Calculated properties

At the r²SCAN level, a (100) surface slab of VGeSb (thickness ≈ 7 Å, indices referred to the ordered cell, Ti substituted for the outermost V) shows an electron work function of 4.11 eV.

At the GGA-PBEsol level, a (10-10)-oriented MnAl5 surface (P-62m) (slab thickness = 16.2 Å) shows an electron work function of 3.82 eV.